compound	symmetry	case	method	result
orthorhombic perovskite CaTiO3(010)	-	outermost layer O, subsurface Ti, from the bulk band edges	r2SCAN meta-GGA	CBM depth below vacuum 4.16 eV
Gd2ZrO5	Cmcm	-	r2SCAN meta-GGA	formation energy per atom -3.70 eV/atom
As1 Bi1 Mn1 O5(010)	P-1	outermost layer a half layer of O, subsurface a half layer of Bi, a half layer of Bi, a half layer of O and O, from the bulk band edges	HSE06 hybrid DFT	CBM depth below vacuum 1.61 eV
Fe1 P1 Zr1(001)	Pnma	outermost layer Fe, subsurface P	r2SCAN meta-GGA	direction-averaged surface stress (tensile positive) 0.9 N/m